the gas-phase reaction Zn(SiH3)2 → Zn(SiH3) + SiH3 was studied in r²SCAN-D4//PBE0-D3(BJ), where its bond strength as the dissociation enthalpy at T = 298 K equals 261.2 kJ mol⁻¹.
Within r2SCAN, an O$_{\mathrm{i}}$-S$_{\mathrm{O}}$ pair in alpha-quartz SiO$_{2}$ (space group P3$_{2}$21) (q = 0) (remark: such values missed their lab check) is found to have an initial-state O 1s core-level binding energy shift relative to the pristine crystal for an atom 1.7 Å from the defect center of 0.58 eV, an initial-state O 1s core-level binding energy shift relative to the pristine crystal for an atom 2.8 Å from the defect center of 0.08 eV, an initial-state O 1s core-level binding energy shift relative to the pristine crystal for an atom 2.9 Å from the defect center of -0.05 eV, an initial-state O 1s core-level binding-energy shift relative to the perfect crystal (single atom 3.0 Å from the defect center, lower value of the 2 inequivalent sites at that distance) of -0.09 eV, an initial-state O 1s core-level binding energy shift relative to the pristine crystal for an atom 3.0 Å from the defect center (higher value of 2 inequivalent site types at that distance) of 0.15 eV and an oxygen 1s initial-state chemical shift in binding energy, referenced to the perfect lattice and averaged over the 2 atoms in the lower-valued of 2 distinct sets lying 3.1 Å from the centre of the defect of 0.04 eV.
NH3 adsorbed on a full inhibitor layer of aniline (bound by aniline → C6H6N* + ½ H2; 1.9 per nm²) on bare ruthenium(0001) (A = 1.57 nm² per cell) was studied in RPBE//r²SCAN+rVV10 (remark: r2SCAN+rVV10 missed its lab check on layers' densities and losses), where its molecular adsorption energy, E(surface + molecule) − E(surface) − E(molecule) equals -0.09 eV.
a free-standing α-Ga$_{2}$O$_{3}$(01$\bar{1}$2) slab (corundum, R$\bar{3}$c) with 8 cation layers (indexed with a = 5.0 Å, b = 5.0 Å, c = 13.4 Å, coverage of 3 H$_{2}$O per 27 Å² on each surface) was studied in one-shot HSE06 on r²SCAN+rVV10 orbitals and geometries (remark: not checked against measurements), where its energy relative to the bulk β (C2/m) phase and free H2O at 0 K equals -16.6 meV per cation and its energy of the crystal that it was cut from relative to the bulk β (C2/m) phase equals 72.4 meV per cation.
The 14 Zn atoms in amorphous In-Ga-Zn oxide (In:Ga:Zn = 2:2:1) (defect-free, quenched sample 6) was studied in r2SCAN (remark: not checked against measurements; a learned potential made the glass), where its site-averaged Zn 1s binding energy shift ΔE$_{B}$ neglecting final-state effects for the 8 atoms with a first coordination shell of 4 O, relative to the overall Zn average equals 0.04 eV and its site-averaged Zn 1s binding energy shift ΔE$_{B}$ neglecting final-state effects for the 5 atoms with a first coordination shell of 5 O, relative to the overall Zn average equals -0.06 eV.
The reaction CoCp2 → Co(C5H5)* + C5H5* (CoCp2 = bis(cyclopentadienyl)cobalt) at a full inhibitor layer of aniline (bound by aniline → C6H6N* + ½ H2; 5.4 per nm²) on bare copper(111) (A = 1.48 nm² per cell) was studied in optB88-vdW//r²SCAN+rVV10 (remark: not checked against measurements; a surface atom is drawn up, over an unknown barrier; from a constrained structure, not a true saddle), where its transition-state energy relative to the separated reactants equals 3.03 eV, its barrier height measured from the adsorbed state equals 3.80 eV and its shift of the transition-state energy by the inhibitor, inhibited less uninhibited surface, each at its best site equals 2.41 eV.
Within ωB97M-V//ωB97X-D3(BJ), the gas-phase dissociative electron attachment e⁻ + CHCl → CCl⁻ + H (remark: not checked against measurements; a ground state's spin is unsure) is found to have a thermodynamic threshold energy at 0 K of 2.21 eV.
Within r2SCAN, a Mo$_{\mathrm{Zr}}$ center in monoclinic ZrO$_{2}$ (space group P2$_{1}$/c) (q = +2) is found to have an avg. Bader charge (4 Zr sites, 3.5 Å from defect center) of 2.67 e, an avg. Bader charge (2 Zr sites, 3.6 Å from defect center) of 2.67 e, a q$_{Bader}$(O) for one atom 3.7 Å from the defect center of -1.29 e, a q$_{Bader}$(Zr) for one atom 4.0 Å from the defect center of 2.67 e and a q$_{Bader}$(O) for one atom 4.4 Å from the defect center of -1.35 e.
Within r2SCAN, an O atom (bonded to 3 In and 1 Zn; 3.98 Å from the defect) at an O vacancy holding two H (charge +2; as one H on metal and a hydroxyl; the missing O was bonded to 3 In and 1 Zn; nearest metals Zn at 1.9 Å, In at 2.2 Å, In at 2.2 Å, In at 2.7 Å and Zn at 3.3 Å) in amorphous oxide of In and Zn in the atomic ratio 1:1 (remark: such values missed their lab check; a learned potential made the glass; the structure isn't a minimum in HSE06) is found to have an electric quadrupole coupling constant C_Q of the O-17 nucleus of -2.34 MHz and a quadrupole asymmetry parameter η of 0.45.
Within transition-state theory on ωB97M-V//r²SCAN+rVV10, the reaction [C5H13O2Si]* + Ru(tmm)(CO)3 → [C5H13O2Si]Ru(tmm)(CO)2* + CO (Ru(tmm)(CO)3 = tricarbonyl(trimethylenemethane)ruthenium) at a full inhibitor layer of trimethoxy(propyl)silane (bound by Si(nPr)(OMe)3 + H* → SiC5H13O2* + CH4O; 1.6 per nm²), less one molecule per cell, on amorphous Ta$_{2}$O$_{5}$ with 4.7 OH/nm² (supercell area 1.27 nm², p$_{gas}$ = 10 Pa) (remark: not checked against measurements; an unconfirmed saddle; one patch of a glass that a learned potential made; the slab has a lower form; with estimated vibrations) is found to have a decadic logarithm of the rate coefficient in s⁻¹ for reaction out of the adsorbed state at 250 °C of -5.4.
Within LAK on r²SCAN geometries, a Ga atom (bonded to 4 O at 1.81 to 1.89 Å) (the 3rd highest in coupling of 3 such) in amorphous In-Ga-Zn-O (In:Ga:Zn = 1:2:1) (defect-free, melt-quenched sample 4) (remark: such values missed their lab check; a learned potential made the glass) is found to have a ⁷¹Ga QCC (C_Q) of -14.2 MHz.
A H$_{\mathrm{i}}$ center in GaN (charge +1, atom: N with 1 H at 1.01 Å and 3 Ga at 1.95 Å, 1.0 Å from the defect) was studied in PBEsol ΔSCF on r²SCAN geometries (remark: such values missed their lab check), where its N 1s binding energy shift with respect to the pristine bulk equals 1.17 eV.
Within HSE06, La$_{3}$Cu$_{4}$P$_{4}$O$_{2}$ (space group I4/mmm) (crystal structure from r2SCAN) is found to have a Sharvin conductance per unit area through the (001) plane of 0.0545 ×10¹⁵ S/m², a Sharvin conductance per unit area through the (100) plane of 0.268 ×10¹⁵ S/m², a Sharvin conductance per unit area through the (110) plane of 0.229 ×10¹⁵ S/m², a Sharvin conductance per unit area through the (101) plane of 0.266 ×10¹⁵ S/m² and a Sharvin conductance per unit area through the (111) plane of 0.229 ×10¹⁵ S/m².
A surface Hf atom (bonded to 6 O, and to F of the adsorbate; 3.1 Å below the adsorbate-free surface's top heavy atom) beside reacted XeF2 (split into Xe (with no bond to the surface) and 2 × F (on Hf)) on amorphous HfO$_{2}$ with 6.7 OH groups/nm² (at a coverage of 0.84/nm²) was studied in HSE06 ΔSCF on r²SCAN+rVV10 geometries (remark: its lab check passed, but had no case like this; one small patch, and a learned potential made the glass; other products may be lower; less sure for a transition metal in a compound), where its ΔE$_{B}$(Hf 4f7/2) relative to the substrate line equals 0.20 eV.
gaseous Ga(iPr)2 (name: diisopropylgallium) was studied in CCSD(T)//ωB97X-D3(BJ) (remark: not checked against measurements), where its vertical ionisation energy (VIE) equals 6.58 eV, its first adiabatic ionization energy equals 5.70 eV, its vertical electron affinity EA_v equals 0.80 eV, its adiabatic electron affinity equals 1.19 eV and its anion VDE equals 1.44 eV.
Within ωB97M-V/SMD//B3LYP-D4, the aqueous cleavage of the Si-O bond of SiH2(SiH3)-OH (a cluster model of silicon) by HF with H3O⁺ (3 further explicit waters, etchant at 1 mol/L, its parts already together, associative path) (remark: this method missed its lab check) is found to have a ΔG‡(25 °C, largest rise from reactants or any earlier minimum) of 45.8 kJ mol⁻¹ and a log10 of the reaction rate per bond in 1/s from the Eyring equation at 25 °C with the preassociated etchant complex at 1 M of 4.8.